DFT results

tetrataenite (NiFe) by PET-OMat-S (machine-learned potential) (remark: doubtful: the cell and its end members may not have kept one structure) → energy of mixing from Fe and Ni in the Fm-3m structure -111.3 meV/atom